1. low-density amorphous SiO2, one CH4 molecule: transition-state theory on r2SCAN on r2SCAN+rVV10 geometries (remark: not checked against measurements; the glass is a bond-switching model; uncertain by an order of magnitude or more; a real film may be far more permeable) log10 of the permeation coefficient in mol/(m·s·Pa) (low-pressure limit, 25 °C, median of 5 cells) -21.0, log10 of the permeation coefficient in mol/(m·s·Pa) (low-pressure limit, 200 °C, median of 5 cells) -18.5, log10 of the permeation coefficient in mol/(m·s·Pa) (low-pressure limit, 400 °C, median of 5 cells) -17.1, log10 of the permeation coefficient in mol/(m·s·Pa) (low-pressure limit, 900 °C, median of 5 cells) -15.6